1. thermal ALD of Ir on Ir(100) using Ir(hfac)(CO)2 followed by N2H4, doses: 10 Pa for 2 s then 100 Pa for 10 s, with 5 s purges, hfac: hexafluoroacetylacetonate: a mean-field microkinetic model on r2SCAN+rVV10//rev-vdW-DF2 (worse than guessing on published processes) (remark: this model missed its lab check; the model has no sink for the precursor's carbon, so any that stays limits growth) ALD window lower temperature limit, 50–400 °C scan 350 °C
2. MoCp2H2/HCOOH thermal ALD process for Mo on Mo(321), doses: 10 Pa for 2 s then 100 Pa for 10 s, with 5 s purges: a mean-field microkinetic model on optB88-vdW//rev-vdW-DF2 (worse than guessing on published processes) (remark: this model missed its lab check; every site acts as a step edge in the model; the precursor already loosens a ligand as it lands; the model has no sink for the precursor's carbon, so any that stays limits growth; saturation is unsure, as dense layers rebuild the surface) ALD window lower temperature limit, 50–400 °C scan 400 °C
3. thermal ALD of Ru on Ru(10-15) from Ru(acac)2(CO)2, then O2, then H2, doses: 10 Pa for 2 s then 100 Pa for 10 s then 100 Pa for 10 s, with 5 s purges, acac: acetylacetonate: a mean-field microkinetic model on rev-vdW-DF2 (worse than guessing on published processes) (remark: this model missed its lab check; every site acts as a step edge in the model; the model has no sink for the precursor's carbon, so any that stays limits growth; the precursor may go on decomposing, so the real window may end far lower; the film may be impure) ALD window lower temperature limit, 50–400 °C scan 175 °C
4. thermal ALD of MoSi2 on Mo/Si-terminated tetragonal MoSi2(110) from MoCl4, then SiH4, then H2, doses: 10 Pa for 2 s then 100 Pa for 10 s then 100 Pa for 10 s, with 5 s purges: a mean-field microkinetic model on rev-vdW-DF2 (worse than guessing on published processes) (remark: this model missed its lab check; the precursor may go on decomposing, so the real window may end far lower; a dose's limit may be the assumed depth at some temperatures) ALD window lower temperature limit, 50–400 °C scan 125 °C, upper bound of the ALD temperature window, 50–400 °C scan 400 °C
5. thermal ALD of Cu on Cu(111) from Cu(hfac)2, then HI, then H2, doses: 10 Pa for 2 s then 100 Pa for 10 s then 100 Pa for 10 s, with 5 s purges, hfac: hexafluoroacetylacetonate: a mean-field microkinetic model on rev-vdW-DF2 (worse than guessing on published processes) (remark: this model missed its lab check; the precursor already loosens a ligand as it lands; the model has no sink for the precursor's carbon, so any that stays limits growth; rests on which adsorbates are assumed to crowd each other; the precursor may go on decomposing, so the real window may end far lower; by-products leave only because the model's crowding weakens their binding; the window has gaps) ALD window lower temperature limit, 50–400 °C scan 50 °C